Simulation summary

According to DFT-r2SCAN, an O atom (neighbours Ga at 1.86 Å (which has 4 O), In at 2.24 Å (5 O), In at 2.26 Å (7 O), In at 2.32 Å (5 O)) in amorphous In-Ga-Zn-O (In:Ga:Zn = 3:2:1) (defect-free quenched configuration #6) (remark: not checked against measurements; a learned potential made the glass) has an initial-state oxygen 1s core-electron binding energy minus its mean value in the film without defects of 0.00 eV.

At the DFT-r2SCAN level, an O atom (bonded to 1 In and 2 Zn; 2.71 Å from the defect) at an O vacancy (charge +2; the missing O was bonded to 2 In and 2 Zn; nearest metals In at 2.4 Å, In at 2.5 Å, Zn at 2.5 Å, Zn at 2.9 Å and Zn at 2.9 Å) in amorphous In-Zn oxide (In:Zn = 1:3) (remark: not checked against measurements; a learned potential made the glass; without the cell's charged background, about 0.2 eV higher per unit of positive charge; with the core hole its sign may differ) shows an initial-state oxygen 1s core-electron binding energy minus its mean value in the film without defects of 0.10 eV and an O 1s binding energy shift in the initial-state approximation, relative to the same atom without the defect of 0.34 eV.

At the DFT-r2SCAN level, an O atom (bonded to 2 Ga and 1 Zn; 2.79 Å from the defect) at an O vacancy with one H 2.2 Å away (charge -1; as H on metal; the missing O was bonded to 2 Ga and 1 Zn; the metals nearest to the vacant site are Ga at 1.2 Å, Zn at 1.9 Å, Ga at 2.4 Å, Ga at 2.7 Å and Zn at 3.1 Å) in a-Ga-Zn-O (cation ratio Ga:Zn = 2:1) (remark: not checked against measurements; a learned potential made the glass; metals trap two of the electrons; without the cell's charged background, about 0.2 eV higher per unit of positive charge; with the core hole its sign may differ) shows an initial-state oxygen 1s core-electron binding energy minus its mean value in the film without defects of 0.13 eV and an O 1s binding energy shift in the initial-state approximation, relative to the same atom without the defect of 0.16 eV.

According to DFT-r2SCAN, an O atom (bonded to 1 In and 2 Ga; 3.65 Å from the defect) at an O vacancy holding two H (charge +2; as one H on metal and a hydroxyl; the missing O was bonded to 1 In and 2 Ga; nearest metals Ga at 1.8 Å, In at 2.2 Å, Ga at 2.5 Å, Ga at 3.4 Å and Ga at 3.8 Å) in amorphous In-Ga-Zn-O (In:Ga:Zn = 2:3:1) (remark: not checked against measurements; a learned potential made the glass; without the cell's charged background, about 0.2 eV higher per unit of positive charge; with the core hole its sign may differ) has an initial-state oxygen 1s core-electron binding energy minus its mean value in the film without defects of -0.34 eV and an O 1s binding energy shift in the initial-state approximation, relative to the same atom without the defect of -0.11 eV.

According to DFT-r2SCAN, an O atom (bonded to 1 In, 1 Ga and 1 Zn; 1.82 Å from the defect) at an O vacancy (charge +2; the missing O was bonded to 3 In and 1 Ga; nearest metals Ga at 2.0 Å, In at 2.3 Å, In at 2.4 Å, In at 2.9 Å and In at 3.5 Å) in amorphous In-Ga-Zn-O (In:Ga:Zn = 10:1:1) (remark: not checked against measurements; a learned potential made the glass; includes a lasting rearrangement of the glass; without the cell's charged background, about 0.2 eV higher per unit of positive charge; with the core hole its sign may differ) has an initial-state oxygen 1s core-electron binding energy minus its mean value in the film without defects of 0.29 eV and an O 1s binding energy shift in the initial-state approximation, relative to the same atom without the defect of 0.14 eV.

According to DFT-r2SCAN, an O atom (neighbours In at 2.08 Å (which has 5 O), In at 2.14 Å (5 O), In at 2.17 Å (5 O); 3.99 Å from the defect) at interstitial H (charge -1; as H on metal; nearest metals In at 1.9 Å, In at 2.0 Å, Zn at 2.7 Å, In at 2.9 Å and In at 3.5 Å) in a-In-Zn-O (cation ratio In:Zn = 5:1) (remark: not checked against measurements; a learned potential made the glass; usually not the lowest form at this charge; includes a lasting rearrangement of the glass; without the cell's charged background, about 0.2 eV higher per unit of positive charge; with the core hole its sign may differ) has an initial-state oxygen 1s core-electron binding energy minus its mean value in the film without defects of -0.21 eV and an O 1s binding energy shift in the initial-state approximation, relative to the same atom without the defect of -0.42 eV.

According to DFT-r2SCAN, an O atom (bonded to 3 In and 1 Ga; 3.01 Å from the defect) at an O vacancy (charge 0; the missing O was bonded to 2 In and 2 Ga; nearest metals Ga at 1.7 Å, In at 2.3 Å, Ga at 2.4 Å, In at 2.5 Å and Ga at 3.5 Å) in a-In-Ga-O (cation ratio In:Ga = 3:1) (remark: not checked against measurements; a learned potential made the glass; the structure isn't a minimum in HSE06; it may ionize in a larger cell; with the core hole its sign may differ) has an initial-state oxygen 1s core-electron binding energy minus its mean value in the film without defects of 0.15 eV and an O 1s binding energy shift in the initial-state approximation, relative to the same atom without the defect of 0.18 eV.

According to DFT-r2SCAN, an O atom (bonded to 1 In and 2 Ga; 2.88 Å from the defect) at an O vacancy (charge +2; the missing O was bonded to 1 In and 2 Ga; nearest metals Ga at 1.8 Å, In at 1.9 Å, Ga at 2.9 Å, Ga at 3.2 Å and In at 3.7 Å) in a-In-Ga-O (cation ratio In:Ga = 1:1) (remark: not checked against measurements; a learned potential made the glass; without the cell's charged background, about 0.2 eV higher per unit of positive charge; with the core hole its sign may differ) has an initial-state oxygen 1s core-electron binding energy minus its mean value in the film without defects of 0.31 eV and an O 1s binding energy shift in the initial-state approximation, relative to the same atom without the defect of 0.15 eV.

At the DFT-r2SCAN level, an O atom (bonded to 3 Ga; 2.68 Å from the defect) at interstitial H (charge -1; as H on metal; nearest metals Zn at 1.7 Å, Ga at 1.7 Å, Zn at 2.8 Å, Ga at 3.1 Å and Ga at 3.1 Å) in amorphous Ga-Zn oxide (Ga:Zn = 5:1) (remark: not checked against measurements; a learned potential made the glass; usually not the lowest form at this charge; without the cell's charged background, about 0.2 eV higher per unit of positive charge; with the core hole its sign may differ) shows an initial-state oxygen 1s core-electron binding energy minus its mean value in the film without defects of -0.34 eV and an O 1s binding energy shift in the initial-state approximation, relative to the same atom without the defect of -0.31 eV.

According to DFT-r2SCAN, an O atom (bonded to 2 Ga and 1 Zn; 3.67 Å from the defect) at an O vacancy with one H 3.9 Å away (charge -1; as H on metal; the missing O was bonded to 1 In, 2 Ga and 1 Zn; the metals nearest to the vacant site are Ga at 1.8 Å, In at 2.0 Å, In at 2.2 Å, Zn at 2.5 Å and In at 3.2 Å) in amorphous In-Ga-Zn-O (In:Ga:Zn = 1:2:1) (remark: not checked against measurements; a learned potential made the glass; the structure isn't a minimum in HSE06; metals trap two of the electrons, and in HSE06 such forms are almost never as stable as charge +1; without the cell's charged background, about 0.2 eV higher per unit of positive charge; with the core hole its sign may differ) has an initial-state oxygen 1s core-electron binding energy minus its mean value in the film without defects of -0.44 eV and an O 1s binding energy shift in the initial-state approximation, relative to the same atom without the defect of -0.27 eV.

At the DFT-r2SCAN level, an O atom (neighbours Ga at 1.84 Å (which has 4 O), Ga at 1.86 Å (4 O), Ga at 1.99 Å (4 O); H at 2.28 Å; 2.28 Å from the defect) at an O vacancy holding one H (charge +1; as H on metal; the missing O was bonded to 3 Ga; nearest metals Ga at 1.7 Å, Ga at 1.9 Å, Ga at 2.2 Å, In at 3.2 Å and Ga at 3.7 Å) in amorphous In-Ga oxide (In:Ga = 1:2) (remark: not checked against measurements; a learned potential made the glass; includes a lasting rearrangement of the glass; without the cell's charged background, about 0.2 eV higher per unit of positive charge; with the core hole its sign may differ) shows an initial-state oxygen 1s core-electron binding energy minus its mean value in the film without defects of 0.57 eV and an O 1s binding energy shift in the initial-state approximation, relative to the same atom without the defect of 0.81 eV.

According to DFT-r2SCAN, an O atom (bonded to 2 Ga and 1 Zn; 3.86 Å from the defect) at an O vacancy with one H 2.5 Å away (charge -1; as H on metal; the missing O was bonded to 2 In, 1 Ga and 1 Zn; the metals nearest to the vacant site are In at 1.8 Å, In at 1.9 Å, Ga at 2.3 Å, Zn at 2.5 Å and Zn at 3.7 Å) in amorphous In-Ga-Zn-O (In:Ga:Zn = 1:3:2) (remark: not checked against measurements; a learned potential made the glass; metals trap two of the electrons, and in HSE06 such forms are almost never as stable as charge +1; without the cell's charged background, about 0.2 eV higher per unit of positive charge; with the core hole its sign may differ) has an initial-state oxygen 1s core-electron binding energy minus its mean value in the film without defects of -0.34 eV and an O 1s binding energy shift in the initial-state approximation, relative to the same atom without the defect of 0.01 eV.

At the DFT-r2SCAN level, an O atom (bonded to 1 Ga and 3 Zn; 2.95 Å from the defect) at an O vacancy holding two H (charge 0; as two H on metals; the missing O was bonded to 2 Ga and 1 Zn; nearest metals Ga at 1.8 Å, Ga at 2.1 Å, Zn at 2.1 Å, Ga at 3.5 Å and Zn at 3.7 Å) in a-Ga-Zn-O (cation ratio Ga:Zn = 1:1) (remark: not checked against measurements; a learned potential made the glass; with the core hole its sign may differ) shows an initial-state oxygen 1s core-electron binding energy minus its mean value in the film without defects of 0.29 eV and an O 1s binding energy shift in the initial-state approximation, relative to the same atom without the defect of -0.25 eV.

According to DFT-r2SCAN, an O atom (bonded to 3 Ga; 3.10 Å from the defect) at interstitial H (charge +1; as a hydroxyl; nearest metals Zn at 2.3 Å, Zn at 2.5 Å, Ga at 2.6 Å, Zn at 2.8 Å and Ga at 2.9 Å) in a-Ga-Zn-O (cation ratio Ga:Zn = 1:2) (remark: not checked against measurements; a learned potential made the glass; includes a lasting rearrangement of the glass; without the cell's charged background, about 0.2 eV higher per unit of positive charge; with the core hole its sign may differ) has an initial-state oxygen 1s core-electron binding energy minus its mean value in the film without defects of -0.51 eV and an O 1s binding energy shift in the initial-state approximation, relative to the same atom without the defect of 0.06 eV.

At the DFT-r2SCAN level, an O atom (bonded to 4 In; 3.64 Å from the defect) at an O vacancy (charge +2; the missing O was bonded to 4 In; nearest metals In at 2.1 Å, In at 2.1 Å, In at 2.6 Å, In at 3.0 Å and In at 3.5 Å) in amorphous In2O3 (remark: not checked against measurements; a learned potential made the glass; without the cell's charged background, about 0.2 eV higher per unit of positive charge; with the core hole its sign may differ) shows an initial-state oxygen 1s core-electron binding energy minus its mean value in the film without defects of -0.08 eV and an O 1s binding energy shift in the initial-state approximation, relative to the same atom without the defect of 0.07 eV.

At the DFT-r2SCAN level, an O atom (neighbours Ga at 1.84 Å (which has 4 O), Ga at 1.89 Å (5 O), Ga at 2.22 Å (5 O); 3.43 Å from the defect) at an O vacancy (charge 0; the missing O was bonded to 3 Ga; nearest metals Ga at 1.5 Å, Ga at 1.6 Å, Ga at 2.6 Å, Ga at 3.5 Å and Zn at 3.5 Å) in amorphous In-Ga-Zn-O (In:Ga:Zn = 1:4:1) (remark: not checked against measurements; a learned potential made the glass; with the core hole its sign may differ) shows an initial-state oxygen 1s core-electron binding energy minus its mean value in the film without defects of -0.45 eV and an O 1s binding energy shift in the initial-state approximation, relative to the same atom without the defect of -0.89 eV.

According to DFT-r2SCAN, an O atom (bonded to 2 In and 2 Zn; 2.63 Å from the defect) at an O vacancy (charge +2; the missing O was bonded to 2 In and 2 Zn; nearest metals In at 2.2 Å, Zn at 2.2 Å, In at 2.4 Å, Zn at 2.5 Å and Zn at 3.2 Å) in a-In-Zn-O (cation ratio In:Zn = 1:5) (remark: not checked against measurements; a learned potential made the glass; the structure isn't a minimum in HSE06; without the cell's charged background, about 0.2 eV higher per unit of positive charge; with the core hole its sign may differ) has an initial-state oxygen 1s core-electron binding energy minus its mean value in the film without defects of 0.35 eV and an O 1s binding energy shift in the initial-state approximation, relative to the same atom without the defect of 0.61 eV.

At the DFT-r2SCAN level, an O atom (bonded to 1 In, 1 Ga and 1 Zn; 3.91 Å from the defect) at interstitial H (charge +1; as a hydroxyl; nearest metals Zn at 2.5 Å, In at 2.6 Å, In at 2.6 Å, In at 3.3 Å and Zn at 3.4 Å) in amorphous In-Ga-Zn-O (In:Ga:Zn = 4:1:1) (remark: not checked against measurements; a learned potential made the glass; without the cell's charged background, about 0.2 eV higher per unit of positive charge; with the core hole its sign may differ) shows an initial-state oxygen 1s core-electron binding energy minus its mean value in the film without defects of 0.06 eV and an O 1s binding energy shift in the initial-state approximation, relative to the same atom without the defect of 0.14 eV.

At the DFT-r2SCAN level, an O atom (neighbours In at 2.06 Å (which has 6 O), In at 2.09 Å (6 O), In at 2.16 Å (6 O); 3.84 Å from the defect) at an O vacancy holding one H (charge -1; as H on metal; the missing O was bonded to 1 In and 3 Zn; nearest metals In at 1.6 Å, Zn at 2.0 Å, Zn at 2.0 Å, Zn at 2.2 Å and Zn at 3.1 Å) in amorphous In-Ga-Zn oxide (In:Ga:Zn = 2:1:3) (remark: not checked against measurements; a learned potential made the glass; it may ionize in a larger cell; metals trap two of the electrons, and in HSE06 such forms are almost never as stable as charge +1; without the cell's charged background, about 0.2 eV higher per unit of positive charge; with the core hole its sign may differ) shows an initial-state oxygen 1s core-electron binding energy minus its mean value in the film without defects of -0.85 eV and an O 1s binding energy shift in the initial-state approximation, relative to the same atom without the defect of -0.36 eV.

According to DFT-r2SCAN, an O atom (bonded to 1 Ga and 3 Zn; 3.53 Å from the defect) at interstitial H (charge -1; as a hydroxyl; nearest metals Zn at 2.3 Å, Zn at 2.3 Å, Zn at 2.4 Å, Zn at 2.6 Å and Zn at 2.9 Å) in a-Ga-Zn-O (cation ratio Ga:Zn = 1:5) (remark: not checked against measurements; a learned potential made the glass; it may ionize in a larger cell; metals trap two of the electrons, and in HSE06 such forms are almost never as stable as charge +1; includes a lasting rearrangement of the glass; without the cell's charged background, about 0.2 eV higher per unit of positive charge; with the core hole its sign may differ) has an initial-state oxygen 1s core-electron binding energy minus its mean value in the film without defects of 0.30 eV and an O 1s binding energy shift in the initial-state approximation, relative to the same atom without the defect of 0.00 eV.

According to DFT-r2SCAN, an O atom (bonded to 1 In, 1 Ga and 1 Zn; 3.17 Å from the defect) at interstitial H (charge +1; as a hydroxyl; nearest metals Ga at 2.6 Å, In at 2.7 Å, In at 2.7 Å, Ga at 3.0 Å and Zn at 3.4 Å) in amorphous InGaZnO4 (remark: not checked against measurements; a learned potential made the glass; includes a lasting rearrangement of the glass; without the cell's charged background, about 0.2 eV higher per unit of positive charge; with the core hole its sign may differ) has an initial-state oxygen 1s core-electron binding energy minus its mean value in the film without defects of -0.07 eV and an O 1s binding energy shift in the initial-state approximation, relative to the same atom without the defect of -0.09 eV.

According to DFT-r2SCAN, an O atom (bonded to 1 In and 2 Ga; 3.22 Å from the defect) at an O vacancy holding one H (charge +1; as H on metal; the missing O was bonded to 1 In and 2 Ga; nearest metals Ga at 1.6 Å, Ga at 2.0 Å, In at 2.5 Å, Ga at 3.3 Å and Ga at 3.6 Å) in a-In-Ga-O (cation ratio In:Ga = 1:5) (remark: not checked against measurements; a learned potential made the glass; without the cell's charged background, about 0.2 eV higher per unit of positive charge; with the core hole its sign may differ) has an initial-state oxygen 1s core-electron binding energy minus its mean value in the film without defects of -0.42 eV and an O 1s binding energy shift in the initial-state approximation, relative to the same atom without the defect of 0.34 eV.

At the DFT-r2SCAN level, an O atom (neighbours In at 2.05 Å (which has 5 O), In at 2.13 Å (6 O), In at 2.17 Å (6 O)) in amorphous In-Ga oxide (In:Ga = 2:1) (defect-free, quenched sample 6) (remark: not checked against measurements; a learned potential made the glass) shows an initial-state oxygen 1s core-electron binding energy minus its mean value in the film without defects of -0.14 eV.

At the DFT-r2SCAN level, an O atom (neighbours In at 2.00 Å (which has 4 O), In at 2.12 Å (6 O), In at 2.16 Å (6 O); 2.0 Å from the defect) at an O vacancy (charge +2; the missing O was bonded to 3 In and 1 Zn; nearest metals In at 2.0 Å, Zn at 2.4 Å, In at 2.5 Å, In at 2.6 Å and Zn at 3.2 Å) in amorphous In-Zn oxide (In:Zn = 2:1) (remark: not checked against measurements; a learned potential made the glass; without the cell's charged background, about 0.2 eV higher per unit of positive charge; with the core hole its sign may differ) shows an initial-state oxygen 1s core-electron binding energy minus its mean value in the film without defects of 0.11 eV and an O 1s binding energy shift in the initial-state approximation, relative to the same atom without the defect of 0.46 eV.